Calculated properties

Within r2SCAN molecular dynamics, the recoil ejection of GeF from the surface of p(2×2)-reconstructed Ge(100) slab (initially adsorbate-free, tilted dimers) with F added at a surface density of 4.7 nm⁻² (T = 0 K, supercell area 1.28 nm², one trajectory following a 6.046 eV outward normal recoil of the whole GeF species, with its Ge atom 1.64 Å deeper than the topmost atom and 3 Ge–Ge bonds to the surface) is found to have a rise of the GeF (at 165.71 fs) of 3.51 Å and a rise of the GeF (at 208.21 fs) of 4.01 Å.